Task: estimate the optB88-vdW//rev-vdW-DF2 result for the reaction chd* → cyclo[CH2CHCHCHCHCH]* + H* on N/Ti-terminated TiN(100) (chd: 1,3-cyclohexadiene) (remark: not checked against measurements).
Answer: ΔEr (each adsorbed species calculated separately) 0.15 eV

Q: What does rev-vdW-DF2//r²SCAN+rVV10 give for the reaction O-H* + MoO2Br2 → O-MoOBr2(OH)* on a-TiO₂ (4.1 OH/nm²) (supercell area of 1.46 nm²) (remark: not checked against measurements; one patch of a glass that a learned potential made)?
A: The energy change of reaction from isolated reactants to adsorbed products is -0.93 eV.

Q: What does rev-vdW-DF2//r²SCAN+rVV10 give for the reaction O-H* + MoCl5 → O-MoCl4* + HCl at a full inhibitor layer of ethanol (bound by EtOH + OH* → C2H5O* + H2O; 3.4 per nm²) on a-MoO₃ surface (4.1 OH nm⁻²) representing the native oxide of molybdenum (supercell area of 1.46 nm²) (remark: not checked against measurements; one patch of a glass that a learned potential made)?
A: The ΔE, separated reactants → separated products is 0.00 eV.

Task: estimate the rev-vdW-DF2 result for the reaction Al(N(CH3)2)F* → Al(N(CH3)2)* + F* on Al/Co-terminated CoAl(110) (remark: this method puts whole depositions too far uphill).
Answer: ΔEr (each adsorbed species calculated separately) 0.86 eV

Q: What does rev-vdW-DF2 give for scission of chemisorbed RuCl(CO)₂ into adsorbed Ru(CO)₂ and adsorbed Cl on CsCl-type RuSi(110) with Ru/Si termination (remark: this method puts whole depositions too far uphill)?
A: The ΔEr (each adsorbed species calculated separately) is 0.32 eV.

Task: estimate the r²SCAN+rVV10 result for the reaction MoO2Cl2 → MoO2Cl* + Cl* at a full inhibitor layer of butanal (bound by butanal → C4H7O* + ½ H2; 4.0 per nm²), less one molecule per cell, on W (110), bare (supercell area of 1.48 nm²) (remark: not checked against measurements).
Answer: energy change of reaction from isolated reactants to adsorbed products -4.23 eV

Q: What does r²SCAN+rVV10//rev-vdW-DF2 give for NH₃* + O* -> NH₂* + OH* on Co/Si-terminated CoSi (100) (remark: not checked against measurements; the energy of spin polarization is rev-vdW-DF2's; the slab's lower magnetic state isn't used)?
A: The ΔEr (each adsorbed species calculated separately) is -0.19 eV.

Q: What does optB88-vdW//r²SCAN+rVV10 give for the reaction HfCp2Cl2 → C10H9Cl2Hf* + H* (by C-H scission; HfCp2Cl2 = dichlorobis(cyclopentadienyl)hafnium) on Pt (111), bare (supercell area of 1.07 nm²) (remark: not checked against measurements; its electronic state is in doubt)?
A: The ΔE_rxn (separated reactants → adsorbed products, surface annealed) is -1.36 eV.

Task: estimate the r²SCAN+rVV10//rev-vdW-DF2 result for the Langmuir–Hinshelwood step H* + Rh(CH₃CH(CH₂)CH₃)(PF₃)₂* → CH₃CH(CH₃)CH₃* + Rh(PF₃)₂* on RhAl(110) (Al/Rh-terminated) (remark: this method puts whole depositions too far uphill).
Answer: ΔEr (each adsorbed species calculated separately) -0.79 eV

Task: estimate the RPBE//rev-vdW-DF2 result for the surface reaction Al(CH₃)₃Br_ads → Al(CH₃)₂Br_ads + CH₃_ads on Al₃Ta(110), Al termination (remark: this method puts whole depositions too far uphill).
Answer: ΔEr (each adsorbed species calculated separately) -0.43 eV

Task: estimate the HSE06-D3(BJ)//r²SCAN+rVV10 with a CCSD(T) cluster correction result for the reaction H2(g) + F* → H* + HF(g) (exchange with a surface group; the two bonds swap partners) at a surface Ge atom on Ge(111) surface with F termination (surface supercell of 1.25 nm²) (remark: not checked against measurements; a state may be no true minimum).
Answer: product-complex energy relative to the separated reactants (products adsorbed, not yet desorbed) -0.24 eV and ΔE_des of the gaseous product 0.21 eV

Task: estimate the RPBE//r²SCAN+rVV10 result for the etch step H(g) → H (on its neighbour Ge), with the surface's Si-Ge parted (the first reaction of H• near the Si-Ge back bond of (*Ge)2(*SiH)SiH; Ge in place of two of the site's Si neighbours) on mono-H-terminated Si(100)-(2×1) (one H bonded to each dimer atom) (cell area 1.18 nm²) (remark: not checked against measurements).
Answer: reaction energy from the separated reactants to the product -0.76 eV

Q: What does r²SCAN+rVV10 give for the reaction [C2H5S]* + HfCp(NMe2)3 → NMe2* + [C2H5S]Hf(C5H5)(NMe2)2 (HfCp(NMe2)3 = (cyclopentadienyl)tris(dimethylamido)hafnium) at a full inhibitor layer of ethanethiol (bound by EtSH + OH* → C2H5S* + H2O; 3.3 per nm²), less one molecule per cell, on a-HfO₂ (6.7 OH/nm²) (supercell area of 1.19 nm²) (remark: not checked against measurements; one patch of a glass that a learned potential made; the separated products may be too high)?
A: The ΔE, separated reactants → separated products is 0.24 eV.

Task: estimate the RPBE//r²SCAN+rVV10 result for the reaction O-H* + O-GaEt2* → (O)2GaEt* + C2H6 (later ligand exchange; following O-H* + GaEt3 → O-GaEt2* + C2H6; the grafted Ga is bonded to one O and one OH of the surface) on hydroxylated wurtzite ZnO(0001) surface with a bridging OH density of 5.6 nm⁻² (surface supercell of 1.08 nm²) (remark: not checked against measurements; may be largely strain; the polar slab has an unscreened field).
Answer: reaction energy to the separated products -0.05 eV, energy change of reaction up to the adsorbed products 0.19 eV and ΔE_des of the gaseous product -0.23 eV

Task: estimate the r²SCAN+rVV10//rev-vdW-DF2 result for the reaction Si2H6* → 2 SiH3* on Si-terminated PtSi(011) (axes b < a < c) (remark: not checked against measurements).
Answer: ΔEr (each adsorbed species calculated separately) -1.85 eV

Q: What does optB88-vdW//rev-vdW-DF2 give for detachment of CH₂CHCH₂ from surface-bound Al(CH₂CHCH₂), with both CH₂CHCH₂ and Al staying adsorbed, on Al/Ir-terminated IrAl(110) (remark: this method puts whole depositions too far uphill)?
A: The ΔEr (each adsorbed species calculated separately) is -0.12 eV.

Q: What does rev-vdW-DF2 give for the dissociation of adsorbed MoCl₅ into adsorbed MoCl₄ and Cl on Cl-precovered Mo(110) (5.3 Cl atoms per nm²) (A = 1.12 nm²) (remark: this method puts whole depositions too far uphill; the layer rearranges into a higher form than its reference, and a lower one may exist; it may split as it lands)?
A: The ΔEr (each adsorbed species calculated separately) is -1.01 eV.

Task: estimate the optB88-vdW//rev-vdW-DF2 result for the reaction Rh(cyclo[CH2CHCHCHCHCH])(MeCp)* → Rh(MeCp)* + cyclo[CH2CHCHCHCHCH]* on Rh(111) (remark: this method puts whole depositions too far uphill).
Answer: ΔEr (each adsorbed species calculated separately) -0.45 eV

Task: estimate the RPBE//rev-vdW-DF2 result for the reaction Si(CH3)2(OC(CH3)(CHC(CH3)(O)))* → Si(CH3)(OC(CH3)(CHC(CH3)(O)))* + CH3* on Ru(0001) (remark: not checked against measurements).
Answer: ΔEr (each adsorbed species calculated separately) -0.37 eV

Q: What does HSE06-D3(BJ)//r²SCAN+rVV10 give for the etch step (*NH)2(*O)Si(OH) + HF(g) + H2O(g) → (*NH)(*O)SiF(OH) + *NH2 + H2O(g) (HF breaking the Si-N back bond, with H2O as the proton's relay) on amorphous Si₂N₂O surface with 1.7 NH₂/nm², 3.4 OH/nm² and 3.4 NH/nm² (1.18 nm² slab cell, reaction at the Si with starting bonds of 1.62 and 1.66 Å to O and 1.70 and 1.73 Å to N, of which the 1.73 Å one is cleaved) (remark: not checked against measurements; its edge-sharing tetrahedra may be unusually reactive; one patch of a glass that a learned potential made; one site of one small amorphous model; the surface is metastable, as it has a lower form)?
A: The E(separated products) − E(separated reactants) is -1.00 eV, the adsorbed product complex energy with respect to the isolated reactants is -1.70 eV and the E_des of the gaseous product is 0.70 eV.

Task: estimate the optB88-vdW//rev-vdW-DF2 result for the dissociation of adsorbed TiI₂ into adsorbed TiI and I on Si/Ti-terminated C54 TiSi₂(131) (a < b < c setting) (remark: this method puts whole depositions too far uphill).
Answer: ΔEr (each adsorbed species calculated separately) 0.64 eV

Q: What does optB88-vdW//rev-vdW-DF2 give for the reaction Ir(Me-amd)(CO)2* + O* → Ir(CH3NC(CH3)NCH2)(CO)2* + OH* on Ir(111) (Me-amd: N,N'-dimethylacetamidinate) (remark: this method puts whole depositions too far uphill)?
A: The ΔEr (each adsorbed species calculated separately) is 0.04 eV.

Task: estimate the r²SCAN+rVV10//rev-vdW-DF2 result for the dissociation of (CH₃)₂NNH₂* into N(CH₃)₂* and NH₂* on Mo/N-terminated β-Mo₂N(001) (remark: not checked against measurements).
Answer: ΔEr (each adsorbed species calculated separately) -1.93 eV

Q: What does rev-vdW-DF2 give for the reaction CH4* → CH3* + H* on Si-terminated CoSi2(111) (remark: not checked against measurements)?
A: The ΔEr (each adsorbed species calculated separately) is -0.12 eV.

Q: What does rev-vdW-DF2 give for H loss from Si₃H₈* to give SiH₃SiH₂SiH₂* and H* on the Si-terminated (112) facet of tetragonal-phase MoSi₂ already carrying 12.1 O adatoms per nm² (A = 1.24 nm²) (remark: not checked against measurements; the surface itself rearranges; the layer has a lower arrangement that the search missed; may include a further rebuilding of the surface)?
A: The ΔEr (each adsorbed species calculated separately) is -0.24 eV.

Task: estimate the r²SCAN+rVV10 result for the reaction I* + H* → HI(g) (recombinative desorption) at neighbouring atoms of two dimers in one row (Ge-I and Ge-H) on Si(001)-(2×1), bare except at the reaction site (surface supercell of 2.36 nm²) (remark: not checked against measurements; a state with two lone dangling bonds may have a lower, spin-polarized form).
Answer: reaction energy to the separated products 2.18 eV

Q: What does r²SCAN+rVV10//rev-vdW-DF2 give for splitting of CHCHCHCHCH* into co-products CHCHCH* and C₂H₂* on the (111) face of copper (remark: not checked against measurements)?
A: The ΔEr (each adsorbed species calculated separately) is 0.67 eV.

Q: What does RPBE//rev-vdW-DF2 give for the reaction acac* + HI* → Hacac* + I* on Co(0001) (Hacac: acetylacetone (enol), acac: acetylacetonate) (remark: not checked against measurements)?
A: The ΔEr (each adsorbed species calculated separately) is -1.39 eV.

Task: estimate the rev-vdW-DF2 result for the surface reaction HBr* + O* → OH* + Br* on the Si-terminated Mo₅Si₃(110) surface (remark: not checked against measurements).
Answer: ΔEr (each adsorbed species calculated separately) -1.30 eV

Q: What does r²SCAN+rVV10 give for the reaction O-H* + RuO4 → O-RuO3(OH)* at a full inhibitor layer of trimethoxy(phenyl)silane (bound by SiPh(OMe)3 + H* → SiC8H11O2* + CH4O; 2.1 per nm²), less one molecule per cell, on a-SiO₂ (4.1 OH/nm²) (supercell area of 1.45 nm²) (remark: not checked against measurements; one patch of a glass that a learned potential made; the reference layer relaxed to a lower form; the slab has a lower form)?
A: The energy change of reaction from isolated reactants to adsorbed products is 0.86 eV.

Task: estimate the rev-vdW-DF2 result for the surface reaction CH₃N_ads → CH₃_ads + N_ads on NiSi(111), Ni/Si termination (remark: not checked against measurements).
Answer: ΔEr (each adsorbed species calculated separately) -0.44 eV

Q: What does rev-vdW-DF2 on r²SCAN+rVV10 geometries give for the reaction P=O + H2O → P(OH)-OH of one molecule with one P=O bond in borophosphosilicate glass (Si₂₈B₆P₄O₇₅, B:P:Si = 3:2:14) (at one 1.45 Å bond picked as typical, with the attacked P bonded to O at 1.45, O at 1.57, O at 1.57 and O at 1.58 Å, and the double bond's O to P at 1.45 Å, the 1st of 2 such) (remark: the same calculation in r2SCAN+rVV10 missed its lab check on reaction energies; the glass is a bond-switching model)?
A: The E(product) − E(empty glass) − E(free molecule) is -0.01 eV.